Calculated properties

rev-vdW-DF2 run on dissociation of adsorbed Al(CH₃CH(CH₂)CH₃)F₂ into adsorbed Al(CH₃CH(CH₂)CH₃)F and F on Al/Co-terminated CoAl(110) finished: Al-F bond length in the transition state (breaking bond) = 2.69 angstrom, magnitude of the TS imaginary frequency with the slab atoms held fixed = 104 cm^-1, total net Bader charge of the adsorbed species in the TS geometry = -0.49 e, zero-point energy contribution to the forward activation barrier = 0.01 eV
rev-vdW-DF2 run on the reaction Al(N(CH3)2)2F* → Al(N(CH3)2)2* + F* on Al/Rh-terminated RhAl(110) finished: Al-F bond length in the transition state (breaking bond) = 3.48 angstrom, magnitude of the TS imaginary frequency with the slab atoms held fixed = 16 cm^-1, total net Bader charge of the adsorbed species in the TS geometry = -0.45 e, zero-point energy contribution to the forward activation barrier = -0.04 eV
rev-vdW-DF2 run on Al(CH₃)₂F* → Al(CH₃)₂* + F* on W(110) finished: Al-F bond length in the transition state (breaking bond) = 3.31 angstrom, magnitude of the TS imaginary frequency with the slab atoms held fixed = 76 cm^-1, total net Bader charge of the adsorbed species in the TS geometry = -0.35 e, zero-point energy contribution to the forward activation barrier = 0.00 eV
rev-vdW-DF2 run on the reaction Al(CH3)2F* → Al(CH3)2* + F* on Al/Ir-terminated IrAl(110) finished: Al-F bond length in the transition state (breaking bond) = 3.44 angstrom, magnitude of the TS imaginary frequency with the slab atoms held fixed = 27 cm^-1, total net Bader charge of the adsorbed species in the TS geometry = 0.11 e, zero-point energy contribution to the forward activation barrier = -0.03 eV
rev-vdW-DF2 run on the reaction Al(CH3)3F* → Al(CH3)3* + F* on Al-terminated RuAl(100) precovered with 16.7 F per nm², 1.07 nm² cell (remark: the barrier may be far too high, as the path may not begin at the reactant's lowest pose; the saddle has no imaginary mode on a rigid slab; the surface itself rearranges; the layer rearranges into a higher form than its reference, and a lower one may exist; the search may have missed a lower arrangement of the layer) finished: Al-F bond length in the transition state (breaking bond) = 2.17 angstrom, total net Bader charge of the adsorbed species in the TS geometry = -0.65 e, zero-point energy contribution to the forward activation barrier = 0.00 eV
rev-vdW-DF2 run on AlF₃* → AlF₂* + F* on Ru(0001) finished: Al-F bond length in the transition state (breaking bond) = 2.74 angstrom, magnitude of the TS imaginary frequency with the slab atoms held fixed = 118 cm^-1, total net Bader charge of the adsorbed species in the TS geometry = -0.19 e, zero-point energy contribution to the forward activation barrier = -0.04 eV
rev-vdW-DF2 run on surface decomposition of Al(CH₃)F* to Al(CH₃)* + F* on the Al termination of Al₃Ti(110) finished: Al-F bond length in the transition state (breaking bond) = 2.70 angstrom, magnitude of the TS imaginary frequency with the slab atoms held fixed = 90 cm^-1, total net Bader charge of the adsorbed species in the TS geometry = -0.96 e, zero-point energy contribution to the forward activation barrier = -0.02 eV
rev-vdW-DF2 run on the reaction Al(CH3)F2* → Al(CH3)F* + F* on Mo(110) finished: Al-F bond length in the transition state (breaking bond) = 3.14 angstrom, magnitude of the TS imaginary frequency with the slab atoms held fixed = 19 cm^-1, total net Bader charge of the adsorbed species in the TS geometry = -0.60 e, zero-point energy contribution to the forward activation barrier = -0.03 eV
rev-vdW-DF2 run on the reaction AlH2F* → AlH2* + F* on Al/Ni-terminated NiAl(110) finished: Al-F bond length in the transition state (breaking bond) = 2.58 angstrom, magnitude of the TS imaginary frequency with the slab atoms held fixed = 76 cm^-1, total net Bader charge of the adsorbed species in the TS geometry = -0.18 e, zero-point energy contribution to the forward activation barrier = -0.04 eV
rev-vdW-DF2 run on AlF₃* dissociation to AlF₂* + F* on the (110) face of the γ phase of TiAl, Al-terminated finished: Al-F bond length in the transition state (breaking bond) = 3.05 angstrom, magnitude of the TS imaginary frequency with the slab atoms held fixed = 121 cm^-1, total net Bader charge of the adsorbed species in the TS geometry = -1.61 e, zero-point energy contribution to the forward activation barrier = -0.03 eV